Compound & System & Theory & Remark & ¹⁷O NMR quadrupolar coupling parameter C_Q [MHz] & Quadrupolar asymmetry parameter η$_Q$ \\
\hline
amorphous phase of InGaZnO$_4$ (3 K/ps quench) & O atom (bonded to 1 In, 1 Ga and 2 Zn at 1.88 to 2.29 Å), sample 5, generated by quenching, no defect introduced & r2SCAN meta-GGA & such values missed their lab check; a learned potential made the glass & -2.34 & 0.65 \\